First-principles data

Hf2TiCN2 (space group Imm2) by WC -> electronic DOS in a window of about ±0.2 eV centered on the Fermi energy 0.319 states/eV per atom
(0 1 0)-oriented CN3Nb2Ta2 surface (space group C2/m), 7.5 Å thin film by PBE -> electronic DOS in a window of about ±0.2 eV centered on the Fermi energy 0.621 states/eV per atom
indium (In), film, in (110) orientation,, approx. thickness 13 Å, Ag instead of the outermost In by r2SCAN -> electronic DOS in a window of about ±0.2 eV centered on the Fermi energy 0.355 states/eV per atom
(0 1 0)-oriented AsNb2P surface (space group Imm2), 6.8 Å thin film by LDA -> electronic DOS in a window of about ±0.2 eV centered on the Fermi energy 0.631 states/eV per atom